V-Pt-Ni compound VPt14Ni in P4/mmm, #123 by DFT (r2SCAN) -> near-E_F spin polarization -0.98 %, max. atomic spin moment m_s 1.127 Bohr magnetons
elpasolite Rb2NaTiF6, substitutional Cl impurity at the F site (ClF), 1/24 substitution by DFT (r2SCAN) -> near-E_F spin polarization 100 %, total spin magnetic moment of the cell 4 Bohr magnetons, max. atomic spin moment m_s 0.781 Bohr magnetons
Mn-Pd-Ga compound MnPd2Ga in I4/mmm, #139, (100) surface plane, 7.9-Å-thick slab by hybrid DFT (HSE06) (remark: doubtful) -> near-E_F spin polarization -5.24 %
Ag2NiO2 (silver nickel oxide) in R-3m, #166 by DFT (LDA) (remark: doubtful) -> near-E_F spin polarization 14.06 %
MgV4O8 (magnesium vanadium oxide) in Pm, #6, neutral O vacancy defect (Va_O) (site 5 of 8), supercell of 26 atoms by DFT (r2SCAN) (remark: doubtful: the average over energy may be far from the value at the Fermi level itself, and can even change the other way) -> near-E_F spin polarization 90.57 %
α-FeMoO4 in C2/m, neutral O vacancy (site 4 of 5), 24-atom cell by DFT (r2SCAN) (remark: doubtful) -> near-E_F spin polarization -98.21 %, total spin magnetic moment of the cell 14 Bohr magnetons, max. atomic spin moment m_s 3.610 Bohr magnetons
VSn2 in P6222, (0001) surface, 4.9 Å film by hybrid DFT (HSE06) -> near-E_F spin polarization -9.94 %, max. atomic spin moment m_s 3.038 Bohr magnetons
Fe-Pt compound FePt5 in P-62m, #189, (10-10) surface plane, 4.1-Å-thick slab by hybrid DFT (HSE06) (remark: doubtful) -> near-E_F spin polarization -34.27 %